DFT results

formula	system	method	remark	result
reaction Hf(N(CH3)2)3(Cp)* + H* → Hf(N(CH3)2)3* + CpH* on Hf/N-terminated HfN(100)	-	optB88-vdW//rev-vdW-DF2	the same calculation in rev-vdW-DF2 missed its lab check; the path may rise further; only an estimate, as no saddle converged	activation barrier from the separately adsorbed reactants 2.84 eV
reaction MoH2Cp2* → MoHCp2* + H* on Si-terminated tetragonal MoSi2(112) precovered with 7.3 H per nm²	1.65 nm² cell	r2SCAN+rVV10//rev-vdW-DF2	the same calculation in rev-vdW-DF2 missed its lab check on clean surfaces' barriers; the surface itself rearranges; any barrier to entering the layer is left out	energy of the transition state relative to the gas-phase reactant -0.85 eV